[DFT-HSE06] ZnN₆ (zinc nitride) (space group C2), Au_Zn, 12.5% Au substitution: lattice constant a = 10.78 Å, lattice constant b = 6.040 Å, lattice constant c = 7.631 Å, mean distance from the doped site to its 4 nearest neighbours = 2.179 Å, change in volume per atom = 1.637 %
[DFT-r2SCAN] Zr₃IrRhAuZn₃ (space group P3): lattice constant a = 7.299 Å, lattice constant c = 3.364 Å
[DFT-r2SCAN] InGa3Al2N6 (space group P3m1), Hg substituting for Ga (site 1 of 3), 1 in 12: lattice constant a = 3.226 Å, lattice constant c = 15.88 Å, mean distance from the doped site to its 4 nearest neighbours = 2.212 Å, change in volume per atom = 1.604 %
[DFT-HSE06] Ge2N2O (space group Cm), Ag substituting for Ge, 1 in 12: lattice constant a = 5.790 Å, lattice constant b = 9.443 Å, lattice constant c = 5.142 Å, mean distance from the doped site to its 4 nearest neighbours = 2.072 Å, change in volume per atom = 1.036 %
[DFT-r2SCAN] ordered Ge₃.₅Si₁.₅C₃ (space group Cm), P_C (site 1 of 6), 16.7% P substitution: lattice constant a = 15.61 Å, lattice constant b = 3.380 Å, lattice constant c = 11.11 Å, mean distance from the doped site to its 4 nearest neighbours = 2.421 Å, change in volume per atom = 7.472 %
[DFT-r2SCAN] Nb₂V₂C₃ (niobium vanadium carbide) (space group C2/m): lattice constant a = 10.39 Å, lattice constant b = 3.073 Å, lattice constant c = 5.218 Å, β of the conventional cell = 106.6 °
[DFT-r2SCAN] intermetallic MgAu₂Sn (space group Fm-3m): lattice constant a = 6.768 Å, density = 11.51 g/cm³, mean distance to the nearest neighbour = 2.931 Å, shortest distance between two atoms = 2.931 Å
[DFT-r2SCAN] In5S7 (space group C2/m), Br substituting for S (site 3 of 4), 1 in 21: lattice constant a = 12.77 Å, lattice constant b = 3.802 Å, lattice constant c = 11.58 Å, mean distance from the doped site to its 4 nearest neighbours = 3.048 Å, change in volume per atom = 1.645 %
[DFT-r2SCAN] In4P3As (space group P3m1), Zn substituting for In (site 4 of 8), 1 in 24: lattice constant a = 4.179 Å, lattice constant c = 27.63 Å, mean distance from the doped site to its 4 nearest neighbours = 2.431 Å, change in volume per atom = -1.107 %
[DFT-r2SCAN] ordered InP₀.₂₅As₀.₃₇₅Sb₀.₃₇₅ (space group Cm): lattice constant a = 7.621 Å, lattice constant b = 4.400 Å, lattice constant c = 28.96 Å
[DFT-r2SCAN] Pd2Au5Ag (space group Pbam), Cd substituting for Au (site 1 of 3), 1 in 20: lattice constant a = 5.756 Å, lattice constant b = 11.51 Å, lattice constant c = 4.066 Å, mean distance from the doped site to its 12 nearest neighbours = 2.879 Å, change in volume per atom = 0.310 %
[r2SCAN+rVV10] laitakarite (Bi4Se3) (space group R-3m), W substituting for Bi (3-fold site), 1 in 16: lattice constant a = 4.317 Å, lattice constant c = 38.62 Å, mean distance from the doped site to its 3 nearest neighbours = 2.755 Å, change in volume per atom = -2.977 %
[DFT-r2SCAN] intermetallic TiNb₇ (space group I4/mmm), W_Nb (site 1 of 3), substitution level 1/28: lattice constant a = 4.662 Å, lattice constant c = 13.11 Å, mean distance from the doped site to its 8 nearest neighbours = 2.819 Å, change in volume per atom = -0.497 %
[DFT-r2SCAN] ordered Ge₂.₇₅Si₀.₂₅C (space group Pm), N_C (site 1 of 4), substitution level 1/8: lattice constant a = 8.418 Å, lattice constant b = 3.636 Å, lattice constant c = 8.694 Å, mean distance from the doped site to its 4 nearest neighbours = 2.093 Å, change in volume per atom = 0.439 %
[DFT-PBEsol] InSbTe₂ (space group R3m): lattice constant a = 4.275 Å, lattice constant c = 23.65 Å, density = 6.546 g/cm³, mean distance to the nearest neighbour = 3.098 Å, shortest distance between two atoms = 3.060 Å
[r2SCAN+rVV10] cinnabar-type HgO, Pb_Hg, substitution level 1/12: lattice constant a = 3.572 Å, lattice constant c = 8.766 Å, mean distance from the doped site to its 2 nearest neighbours = 2.444 Å, change in volume per atom = 0.441 %